Computed values

According to PET-MAD-S 1.6 (machine-learned potential), FeSi-type PdAl (-1% isotropic strain within the (001) plane) has a frequency of the lowest Γ-point optical mode (negative values denote imaginary frequencies) of 123.1 cm⁻¹.

According to DFT (PBEsol), monoclinic Lu$_{4}$S$_{4}$TeSe [No. 12] (constrained to the Y$_{4}$S$_{4}$TeSe lattice) has a frequency of the lowest Γ-point optical mode (negative values denote imaginary frequencies) of 24.39 cm⁻¹.

According to DFT-LDA, rhombohedral Ba$_{2}$AgP [No. 166] has a frequency of the lowest Γ-point optical mode (negative values denote imaginary frequencies) of 64.87 cm⁻¹.

According to AM05, trigonal Sc$_{3}$Pt$_{2}$ [No. 164] has a frequency of the lowest Γ-point optical mode (negative values denote imaginary frequencies) of 96.44 cm⁻¹.

Experiment gives unstrained SnS (Pnma) a thermal conductivity of 3.03 W/(m K) (single crystal, 298 K, lattice part, before Se alloying). At the DFT (PBEsol) level, alpha-SnS (under uniaxial strain of +2% in the [001] direction) (remark: doubtful: it relaxed to a cell whose proportions differ from the given one's by over 8%) shows a frequency of the lowest Γ-point optical mode (negative values denote imaginary frequencies) of 39.23 cm⁻¹, a directionally averaged lattice thermal conductivity κ$_{L}$ at room temperature of 2.037 W/m-K and a Tr(κ$_{L}$)/3 at room temperature with zero isotopic mass variance of 2.077 W/m-K.

According to rVV10, W3MoS4O4 [Pm] (-2% uniaxial strain along [100]) has a frequency of the lowest Γ-point optical mode (negative values denote imaginary frequencies) of 17.01 cm⁻¹.

According to DFT (r2SCAN), monoclinic Au$_{2}$ZnSnSe$_{3}$S [No. 8] has a frequency of the lowest Γ-point optical mode (negative values denote imaginary frequencies) of -44.08 cm⁻¹.

At the DFT (r2SCAN) level, tetragonal Zn$_{4}$GeSe$_{5}$ [No. 79] shows a frequency of the lowest Γ-point optical mode (negative values denote imaginary frequencies) of 55.50 cm⁻¹.